Calculations on Ni2HfGe2 (space group P4/nmm) with LDA (remark: doubtful: it includes the strain energy of another functional's geometry) yield a formation energy from the elements of -0.55 eV atom⁻¹.
Calculations on InAl$_5$Mn$_2$Ba$_2$ (space group #139) with HSE06 yield a polycrystalline transverse sound velocity of 3.271 km/s and a Debye temperature from elastic wave velocities of 385.3 K.
With HSE06, we obtain for gallium at the silicon position (next to 1 Ge and 3 Si) in Ge$_2$Si$_3$ (space group #80) (1 in 24) (remark: doubtful) a ΔE$_{sub}$ of 0.78 eV.
With r²SCAN, we obtain for Pt$_3$Co$_6$NbTi$_2$ (space group #6) a DOS within ~0.4 eV of E$_F$ of 0.757 states/eV per atom.
With LDA, we obtain for the (110) facet of La$_2$NSeF (space group #12) (11.4 Å film) (remark: doubtful: it includes the strain energy of another functional's geometry) an E$_{surf}$ of 1.01 J m-2.
Calculations on La2VIr4Si3 (space group P-4m2) with r²SCAN yield a cell length a of 4.167 angstrom and a unit-cell parameter c of 10.21 angstrom.
With HSE06, we obtain for a neutral copper vacancy in Cu$_2$AgCl$_4$ (space group #111) (28-atom cell) (remark: doubtful: the cells may be in different spin or electronic states, so their differences needn't come from the stated change) a DOS within ~0.4 eV of E$_F$ of 0.147 states/eV per atom, a spin polarization near the Fermi level of -65.02 % and a largest local spin magnetic moment μ$_{spin}$ of 0.654 Bohr magnetons.
Calculations on barium at the sodium position in OsLaNaH$_6$ (space group #216) (1 in 8) with r²SCAN yield a cell length a of 7.394 angstrom, an average distance from the dopant site to its 12 nearest neighbors of 2.721 angstrom and a change in cell volume per atom of 2.749 %.
Calculations on silver at the ruthenium position (site 3 of 3) in Ru$_5$Y$_6$Mg (space group #12) (1 in 10) with HSE06 (remark: doubtful: it includes the strain energy of another functional's geometry) yield a ΔE$_{sub}$ of 0.02 eV.
Calculations on the (110) surface of BaYIn2 (space group P4/mmm) (8.3 Å film) with HSE06 yield a computed electronic band gap of 0.00 eV.
Calculations on magnesium at the manganese position in Al$_2$Rh$_4$FeMn (space group #123) (1 in 4) with BEEF-vdW yield a DOS within ~0.4 eV of E$_F$ of 0.416 states/eV per atom, a spin polarization near the Fermi level of -17.94 %, a net μ$_{spin}$ per cell of 31.05 Bohr magnetons and a largest local spin magnetic moment μ$_{spin}$ of 3.661 Bohr magnetons.
With SCAN, we obtain for HgAg$_2$SiS$_2$Se$_2$ (space group #42) a computed largest eigenvalue gap in the neighborhood of the Fermi level of 0.332 eV and a computed energy gap between occupied and unoccupied states of 0.332 eV.